[r2SCAN meta-GGA] AuCu [Pm-3m]: occupation n_3d per Cu atom = 9.8, Cu 3d-band center vs. EF (occupied states) = -2.56 eV, occupation n_5d per Au atom = 9.8, Au 5d-band center vs. EF (occupied states) = -4.77 eV